Computed values

wurtzite-stannite Cu2HgSiS4 by r2SCAN meta-GGA → calculated band gap Eg 0.73 eV
PbTi2O6 (Pbcn) by r2SCAN meta-GGA → calculated band gap Eg 2.25 eV